Calculated properties

gaseous IrMeF2⁺, quartet, cation of: difluoro(methyl)iridium; ωB97X-D3(BJ); Ir–C interatomic distance: 2.054 Å; centre-to-ligand Ir–F distance: 1.813 Å; smallest ∠(C–Ir–F): 93 degrees; θ_max(C–Ir–F): 96 degrees; F–Ir–F valence angle: 171 degrees